Calculated properties

1. CrPt (P4/mmm): PBEsol (remark: doubtful) net moment 0.37 μB per atom
2. HoOH (#216): MACE-MPA-0 (machine-learned potential) energy of formation -2.44 eV per atom